DFT results

* At1 Cu2 I1 (I-42d): DFT (r2SCAN) formation energy -0.09 eV per atom
* LaZnSiSb (P4/nmm): r2SCAN+rVV10 formation energy -0.67 eV per atom